DD-PBE0 on HSE06 geometries predicts that F on O's site next to In on Hf's site in monoclinic HfO2 (P21/c) (charge -1, spin 1/2, on the O site with 3 Hf at a mean 2.08 Å, about C1 symmetry, nucleus: In with 6 O at 2.16 to 2.41 Å and 1 F at 2.28 Å, part of the defect and with the most spin) (remark: this charge is never the stable one) has a site spin magnetisation (Voronoi-cell integration) of 0.408 electrons.

PBEsol predicts that the band of the bend of OH bonded to Si (mixed with the Si-O stretch of OH bonded to Si; motion of the slab's own bonds; 4 modes per cell) at the reacting site before the step O-H* + MoOCl4 → O-MoOCl3* + HCl on α-cristobalite SiO₂(101) with a single-silanol density of 4.9 nm⁻² (1.6 nm² supercell) (remark: such values missed their lab check in r2SCAN+rVV10) has an intensity-weighted ⟨ν̃_harm⟩ of 992 cm^-1.

PBEsol (partly with r2SCAN force constants) + T-matrix predicts that interstitial Ti in diamond cubic Si (Fd-3m) (charge +1, 3 unpaired electrons) (remark: not checked against measurements; leaves out scattering by the defect's spin or reorientation) has a lowest frequency of resonant phonon scattering, identified from phase shifts, sharp or broad of 6.5 THz.

rev-vdW-DF2 gives O* on Ru(0001) precovered with 1.3 hfac/nm² (1.59 nm² cell, hfac: hexafluoroacetylacetonate) a shortest O–Ru bond length between adsorbate and surface of 1.99 Å.

harmonic transition-state theory on RPBE//rev-vdW-DF2 gives HCHO(ads) → HCO(ads) + H(ads) on acetylacetonate-covered Mo(110) (2.3 ligands/nm²) (1.75 nm² cell, acac: acetylacetonate) (remark: the layer has a lower arrangement that the search missed; any barrier to entering the layer is left out) a log10 of the unblocked reaction probability per gas-surface encounter at 300 °C (no blocking by the layer) of 0.0.

HSE06 on r2SCAN geometries predicts that a Ga atom (bonded to 5 O at 1.85 to 2.03 Å) in indium gallium oxide (amorphous, 1 In per 5 Ga) (pristine structure from quench run 6) (remark: such values missed their lab check; a learned potential made the glass) has a ⁷¹Ga quadrupole coupling constant (C_Q) of 11.7 MHz.